Calculated properties

[PBE] CdMg4S4Te (space group R3m): harmonic mean of the directional hole effective masses = 0.462 mₑ
[LDA] K2Li8TaNbO10 (space group P1), +1.6% biaxial strain in the (010) plane, other dimensions held (remark: doubtful): harmonic mean of the directional hole effective masses = 2.224 mₑ
[r2SCAN] HfZr3Se8 (space group P-43m) (remark: doubtful): harmonic mean of the directional hole effective masses = 0.547 mₑ
[PBE+D3(BJ)] CuAu-ordered Ga2AsP (space group P-4m2), -4.5% biaxial strain in (001), no Poisson relaxation: harmonic mean of the directional hole effective masses = 0.173 mₑ, energy difference ΔE with respect to the unstrained lattice = 53.81 meV per atom, average in-plane normal stress (+ tensile, − compressive) = -9.623 GPa
[PBEsol] ZrMoO5 (space group Pm), +2% biaxial strain in (010), no Poisson relaxation: harmonic mean of the directional hole effective masses = 1.901 mₑ, energy difference ΔE with respect to the unstrained lattice = 9.574 meV per atom, average in-plane normal stress (+ tensile, − compressive) = 5.662 GPa
[PBE] Sc2InGaN4 (space group Pmm2), biaxially strained by +0.5% in the (001) plane (remark: doubtful): harmonic mean of the directional hole effective masses = 0.621 mₑ
[PBEsol] zinc-blende SiGe: harmonic mean of the directional hole effective masses = 0.147 mₑ, Hill shear modulus = 57.49 GPa, VRH Young's modulus = 139.4 GPa, elastic stiffness coefficient c11 = 138.2 GPa, elastic stiffness coefficient c12 = 52.29 GPa
[PBE] GeSi3O8 (space group Immm): harmonic mean of the directional hole effective masses = 1.314 mₑ
[PBEsol] lithium zinc phosphide (LiZnP) (space group F-43m), biaxially strained by -2% in the (001) plane: harmonic mean of the directional hole effective masses = 0.220 mₑ, energy difference ΔE with respect to the unstrained lattice = 6.296 meV per atom, average in-plane normal stress (+ tensile, − compressive) = -3.253 GPa
[PBEsol] Sr2BiTaO6 (space group Pmm2), under 2 GPa pressure (remark: doubtful): harmonic mean of the directional hole effective masses = 1.157 mₑ
[r²SCAN+D3(BJ)] rock-salt potassium iodide, under 3 GPa pressure: harmonic mean of the directional hole effective masses = 0.848 mₑ
[PBE+D3(BJ)] Ga5Al3Se8 (space group P3m1): harmonic mean of the directional hole effective masses = 0.313 mₑ, Hill shear modulus = 18.96 GPa, VRH Young's modulus = 47.24 GPa, elastic stiffness coefficient c11 = 93.36 GPa, elastic stiffness coefficient c12 = 24.77 GPa
[PBE] Mo3S5Te, sheet, +2% biaxial strain in its plane: harmonic mean of the directional hole effective masses = 2.486 mₑ, energy difference ΔE with respect to the unstrained lattice = 10.09 meV per atom, mean normal membrane stress (tension positive) = 2.740 N/m
[r²SCAN+rVV10] calcium zirconate (CaZrO3) (space group P4mm): harmonic mean of the directional hole effective masses = 1.608 mₑ
[PBE] HgZn3S4 (space group P3m1), +0.75% biaxial strain in the (0001) plane: harmonic mean of the directional hole effective masses = 0.407 mₑ, energy difference ΔE with respect to the unstrained lattice = 0.810 meV per atom, average in-plane normal stress (+ tensile, − compressive) = 0.873 GPa
[PBEsol] Sn2SiGeO8 (space group Pmmn): harmonic mean of the directional hole effective masses = 1.391 mₑ, energy relative to the Imm2 ordering = -3.042 meV per atom
[PBE+D3(BJ)] Si2GeO6 (space group C222) (remark: doubtful): harmonic mean of the directional hole effective masses = 2.644 mₑ
[PBEsol] GaAlO3 (space group R3m), biaxially strained by +0.8% in the (11-20) plane: harmonic mean of the directional hole effective masses = 0.792 mₑ, energy difference ΔE with respect to the unstrained lattice = 1.164 meV per atom, average in-plane normal stress (+ tensile, − compressive) = 2.703 GPa
[LDA] LiGe2N3 (space group Cmc2_1), lattice fixed to that of LiSi2N3: harmonic mean of the directional hole effective masses = 0.664 mₑ
[PBEsol] bismuth tungstate (Bi2WO6) (space group Cmce) (remark: doubtful): harmonic mean of the directional hole effective masses = 1.886 mₑ
[vdW-DF-cx] lithium bismuthate (LiBiO3) (space group R-3) (remark: doubtful): harmonic mean of the directional hole effective masses = 2.938 mₑ
[PBEsol] Cd3SeTe2 (space group Cm) (remark: doubtful: the differences between the cells may be largely numerical noise or rounding): harmonic mean of the directional hole effective masses = 0.125 mₑ
[r²SCAN+rVV10] MnZn2S3 (space group I-4m2): harmonic mean of the directional hole effective masses = 0.901 mₑ, largest on-site spin moment = 3.993 Bohr magnetons
[r2SCAN] yttrium niobate (YNbO4) (space group P-4m2), under 5 GPa pressure: harmonic mean of the directional hole effective masses = 1.364 mₑ